- trigonal MgZn₄S₅ (P3m1, no. 156): DFT-r2SCAN modulus of elasticity in shear 30.8 GPa, elastic modulus (E) 81.0 GPa, Poisson's ratio 0.32, volumetric mass density 3.67 g cm⁻³, incompressibility K 73.5 GPa, A^U 0.26